Task: estimate the DFT-LDA result for Na6MgS4 (P6_3mc) (compare: mixture).
Answer: calculated Eg (LDA) 2.49 eV